Calculated properties

Calculations on the gas-phase reaction WOBr4 → WOBr3 + Br with a collision-limit estimate on ωB97M-V//PBE0-D3(BJ) with Lindemann falloff (remark: not checked against measurements) yield a log k upper limit (base 10, k in s⁻¹) at 300 °C and 100 Pa N<sub>2</sub> of -0.5.
With a collision-limit estimate on r2SCAN-D4//PBE0-D3(BJ) with Lindemann falloff, we obtain for the gas-phase reaction Al(hfac)(CH3)2 → Al(CH3)2 + hfac (hfac: hexafluoroacetylacetonate) (remark: not checked against measurements) a log k upper limit (base 10, k in s⁻¹) at 300 °C and 100 Pa N<sub>2</sub> of -31.0.
With a collision-limit estimate on ωB97M-V//PBE0-D3(BJ) with Lindemann falloff, we obtain for the gas-phase reaction CH3N(CH3)CH2C(CH3)O → CH3C(CH2)O + N(CH3)2 (remark: not checked against measurements) a log k upper limit (base 10, k in s⁻¹) at 300 °C and 100 Pa N<sub>2</sub> of -7.2.
Calculations on the gas-phase reaction P(CH3)3 → P(CH3)2 + CH3 with a collision-limit estimate on CCSD(T)//PBE0-D3(BJ) with Lindemann falloff (remark: not checked against measurements) yield a log k upper limit (base 10, k in s⁻¹) at 300 °C and 100 Pa N<sub>2</sub> of -8.8.
Calculations on the gas-phase reaction CH3CH2CH2N(CH3)CH3 → CH3CH2CH2 + N(CH3)2 with a collision-limit estimate on r2SCAN-D4//PBE0-D3(BJ) with Lindemann falloff (remark: not checked against measurements) yield a log k upper limit (base 10, k in s⁻¹) at 300 °C and 100 Pa N<sub>2</sub> of -5.3.
With a collision-limit estimate on CCSD(T)//PBE0-D3(BJ) with Lindemann falloff, we obtain for the gas-phase reaction Ti(N(CH3)2)2Cl2 → Ti(CH3NCH2)(N(CH3)2)Cl2 + H (remark: not checked against measurements) a log k upper limit (base 10, k in s⁻¹) at 300 °C and 100 Pa N<sub>2</sub> of -14.6.
With a collision-limit estimate on PBE0-D3(BJ) with Lindemann falloff, we obtain for the gas-phase reaction AlH3 → AlH2 + H (remark: not checked against measurements) a log k upper limit (base 10, k in s⁻¹) at 300 °C and 100 Pa N<sub>2</sub> of -18.6.
Calculations on the gas-phase reaction CH3CHCHC(CH3)O → CH3C(O)CHCHCH2 + H with a collision-limit estimate on PBE0-D3(BJ) with Lindemann falloff (remark: not checked against measurements) yield a log k upper limit (base 10, k in s⁻¹) at 300 °C and 100 Pa N<sub>2</sub> of -14.1.
Calculations on the gas-phase reaction Ni(PF3)4 → Ni(PF3)3 + PF3 with a collision-limit estimate on r2SCAN-D4//PBE0-D3(BJ) with Lindemann falloff (remark: not checked against measurements) yield a log k upper limit (base 10, k in s⁻¹) at 300 °C and 100 Pa N<sub>2</sub> of 4.9.
Calculations on the gas-phase reaction Cu(Me-amd) → CuH + CH3NC(CH3)NCH2 (Me-amd: N,N'-dimethylacetamidinate) with transition-state theory on r2SCAN-D4//PBE0-D3(BJ) with Lindemann falloff (remark: the same calculation in ωB97M-V missed its lab check on main-group rates; the saddle lies below the separated products) yield a log k upper limit (base 10, k in s⁻¹) at 300 °C and 100 Pa N<sub>2</sub> of 2.6.
With a collision-limit estimate on CCSD(T)//PBE0-D3(BJ) with Lindemann falloff, we obtain for the gas-phase reaction RuCl3 → RuCl2 + Cl (remark: not checked against measurements; the program warned about an electronic state; spin-orbit coupling is treated only roughly) a log k upper limit (base 10, k in s⁻¹) at 300 °C and 100 Pa N<sub>2</sub> of -6.5.
Calculations on the gas-phase reaction WOCl2 → WOCl + Cl with a collision-limit estimate on r2SCAN-D4//PBE0-D3(BJ) with Lindemann falloff (remark: not checked against measurements; a ground state's spin is unsure) yield a log k upper limit (base 10, k in s⁻¹) at 300 °C and 100 Pa N<sub>2</sub> of -27.8.
Calculations on the gas-phase reaction Ni(EtCp)2 → NiH(EtCp) + cyclo[C(CHCH3)CHCHCHCH] with transition-state theory on ωB97M-V with Lindemann falloff (remark: this method missed its lab check on main-group rates; the saddle lies below the separated products; a bond opens before this saddle, over an unknown barrier) yield a log k upper limit (base 10, k in s⁻¹) at 300 °C and 100 Pa N<sub>2</sub> of -8.1.
Calculations on the gas-phase reaction TaI4 → TaI3 + I with a collision-limit estimate on CCSD(T)//PBE0-D3(BJ) with Lindemann falloff (remark: not checked against measurements) yield a log k upper limit (base 10, k in s⁻¹) at 300 °C and 100 Pa N<sub>2</sub> of -11.3.
Calculations on the gas-phase reaction Ru(EtCp)2 → Ru(EtCp) + EtCp with a collision-limit estimate on ωB97M-V//PBE0-D3(BJ) with Lindemann falloff (remark: not checked against measurements; unsure, as CCSD(T) disagrees) yield a log k upper limit (base 10, k in s⁻¹) at 300 °C and 100 Pa N<sub>2</sub> of -30.4.
With a collision-limit estimate on r2SCAN-D4//PBE0-D3(BJ) with Lindemann falloff, we obtain for the gas-phase reaction Cu(P(CH3)3)Cp → CuCp + P(CH3)3 (remark: not checked against measurements) a log k upper limit (base 10, k in s⁻¹) at 300 °C and 100 Pa N<sub>2</sub> of -4.5.
Calculations on the gas-phase reaction WOCl2 → WCl2 + O with a collision-limit estimate on CCSD(T)//PBE0-D3(BJ) with Lindemann falloff (remark: not checked against measurements; a ground state's spin is unsure) yield a log k upper limit (base 10, k in s⁻¹) at 300 °C and 100 Pa N<sub>2</sub> of -52.5.
Calculations on the gas-phase reaction Al(CH3CH(CH2)CH3)I2 → Al(CH3CHCH2)I2 + CH3 with a collision-limit estimate on r2SCAN-D4//PBE0-D3(BJ) with Lindemann falloff (remark: not checked against measurements) yield a log k upper limit (base 10, k in s⁻¹) at 300 °C and 100 Pa N<sub>2</sub> of -7.2.
With a collision-limit estimate on CCSD(T)//PBE0-D3(BJ) with Lindemann falloff, we obtain for the gas-phase reaction CH3CH(CH3)CH(CH3)CH3 → 2 CH3CHCH3 (remark: not checked against measurements) a log k upper limit (base 10, k in s⁻¹) at 300 °C and 100 Pa N<sub>2</sub> of -11.2.
Calculations on the gas-phase reaction SiF3N(CH3)2 → SiF3N(CH2)(CH3) + H with a collision-limit estimate on CCSD(T)//PBE0-D3(BJ) with Lindemann falloff (remark: not checked against measurements) yield a log k upper limit (base 10, k in s⁻¹) at 300 °C and 100 Pa N<sub>2</sub> of -18.3.
With a collision-limit estimate on PBE0-D3(BJ) with Lindemann falloff, we obtain for the gas-phase reaction AlHBr2 → AlHBr + Br (remark: not checked against measurements) a log k upper limit (base 10, k in s⁻¹) at 300 °C and 100 Pa N<sub>2</sub> of -24.2.
Calculations on the gas-phase reaction Al(CH3CH(CH2)CH3)2(hfac) → Al(CH3CH(CH2)CH3)2 + hfac (hfac: hexafluoroacetylacetonate) with a collision-limit estimate on PBE0-D3(BJ) with Lindemann falloff (remark: not checked against measurements) yield a log k upper limit (base 10, k in s⁻¹) at 300 °C and 100 Pa N<sub>2</sub> of -29.7.
With a collision-limit estimate on PBE0-D3(BJ) with Lindemann falloff, we obtain for the gas-phase reaction CH3CH(CH3)NHCCH → CH3CHNHCCH + CH3 (remark: not checked against measurements) a log k upper limit (base 10, k in s⁻¹) at 300 °C and 100 Pa N<sub>2</sub> of -11.0.
Calculations on the gas-phase reaction AlH(CH3)Br → AlHBr + CH3 with a collision-limit estimate on r2SCAN-D4//PBE0-D3(BJ) with Lindemann falloff (remark: not checked against measurements) yield a log k upper limit (base 10, k in s⁻¹) at 300 °C and 100 Pa N<sub>2</sub> of -12.1.